Simulation summary

When Na$_{3}$AmSb$_{2}$ [P-3m1, No. 164] is calculated with r2SCAN+rVV10, the computed band gap with spin-orbit coupling is 0.00 eV.
When Nb$_{12}$RhPt$_{3}$ [Pmmm, No. 47] is calculated with r²SCAN, the computed band gap with spin-orbit coupling is 0.00 eV.
When Hf$_{3}$Ni$_{6}$P$_{5}$ [Pmmn, No. 59] is calculated with r²SCAN, the computed band gap with spin-orbit coupling is 0.00 eV.
When HgSnPo [P4/nmm, No. 129] is calculated with HSE, the computed band gap with spin-orbit coupling is 0.00 eV.
When ZrAuZnSn [Pmmm, No. 47] is calculated with r²SCAN, the computed band gap with spin-orbit coupling is 0.00 eV.
We ran r²SCAN on SrCaMg$_{2}$Sn$_{2}$ [P3m1, No. 156] and found that its computed band gap with spin-orbit coupling is 0.00 eV.
We ran r²SCAN on SrCaPt$_{2}$ [P-6m2, No. 187] and found that its computed band gap with spin-orbit coupling is 0.00 eV.
We ran r²SCAN on Hf$_{3}$FeRh$_{2}$GaAl$_{2}$ [Imm2, No. 44] and found that its computed band gap with spin-orbit coupling is 0.00 eV.
When Ce$_{3}$Tl [Pm-3m, No. 221] is calculated with r²SCAN, the computed band gap with spin-orbit coupling is 0.00 eV.
We ran r²SCAN on NiCu$_{2}$Au [P4/mmm, No. 123] and found that its computed band gap with spin-orbit coupling is 0.00 eV.
When TaIr [Pmma, No. 51] is calculated with r²SCAN, the computed band gap with spin-orbit coupling is 0.00 eV.
When Pd$_{7}$Te$_{4}$ [P2$_{1}$2$_{1}$2, No. 18] is calculated with HSE, the computed band gap with spin-orbit coupling is 0.00 eV.
We ran r²SCAN on Ba$_{2}$Au$_{3}$Zn$_{4}$In [P-4m2, No. 115] and found that its computed band gap with spin-orbit coupling is 0.00 eV.
When Ni$_{2}$SbSe$_{3}$ [R-3m, No. 166] is calculated with HSE, the computed band gap with spin-orbit coupling is 0.00 eV.
We ran r²SCAN on AcCH [C2/m, No. 12] and found that its computed band gap with spin-orbit coupling is 0.00 eV.
We ran r2SCAN+rVV10 on Ac$_{2}$IrBr [R-3m, No. 166] and found that its computed band gap with spin-orbit coupling is 0.00 eV.